DFT results

PBEsol predicts that tetragonal Al3Fe4Ta (space group P4/mmm) has a density of states within about 0.2 eV of the Fermi energy of 0.700 states/eV per atom, a spin polarisation near the Fermi level of -63.55 %, a G_H of 119.8 GPa, a Hill-averaged Young's modulus of 300.7 GPa, a stiffness matrix element C11 of 353.3 GPa and a stiffness matrix element C12 of 132.0 GPa.

vdW-DF3-opt2 predicts that the (001) surface of NbCoGe (space group Pnma) (7.1 Å film) has a density of states within about 0.2 eV of the Fermi energy of 1.120 states/eV per atom.

LDA gives the tetragonal InRh2Np2 (100) surface (space group P4/mbm) (film thickness 7.5 Å) a density of states within about 0.2 eV of the Fermi energy of 3.165 states/eV per atom, a spin polarisation near the Fermi level of 78.59 % and a highest spin magnetic moment among all atomic sites of 3.392 Bohr magnetons.

LDA predicts that the tetragonal Ir4Fe3Cr (100) surface (space group I4/mmm) (film thickness 3.7 Å) (remark: doubtful) has a density of states within about 0.2 eV of the Fermi energy of 1.284 states/eV per atom, a spin polarisation near the Fermi level of -7.13 % and a highest spin magnetic moment among all atomic sites of 2.631 Bohr magnetons.

PBEsol gives the trigonal Cu4Pd7Ti (10-10) surface (space group P-3m1) (film thickness 7.4 Å) a density of states within about 0.2 eV of the Fermi energy of 0.564 states/eV per atom.

r2SCAN gives Zr3TiN4 (space group I4/mmm) a density of states within about 0.2 eV of the Fermi energy of 0.372 states/eV per atom.

BEEF-vdW gives the tetragonal Zr5Se4 (110) surface (space group I4/m) (film thickness 14.6 Å) a density of states within about 0.2 eV of the Fermi energy of 0.574 states/eV per atom.

HISS gives the tetragonal V4N3 (100) surface (space group I4/mmm) (film thickness 4.0 Å) a density of states within about 0.2 eV of the Fermi energy of 0.251 states/eV per atom.

r2SCAN+SOC gives monoclinic Mo3Ti4 (space group C2/m) a density of states within about 0.2 eV of the Fermi energy of 1.223 states/eV per atom.

HSE06 predicts that the monoclinic TaCaBa2O6 (010) surface (space group C2/m) (film thickness 8.9 Å) has a density of states within about 0.2 eV of the Fermi energy of 0.510 states/eV per atom.

r2SCAN+rVV10 predicts that the cubic InAgPdHf (110) surface (space group F-43m) (film thickness 4.7 Å) has a density of states within about 0.2 eV of the Fermi energy of 0.640 states/eV per atom.

r2SCAN+SOC gives the tetragonal Ca3Sr4 (101) surface (space group I4/mmm) (film thickness 9.1 Å) a density of states within about 0.2 eV of the Fermi energy of 1.402 states/eV per atom.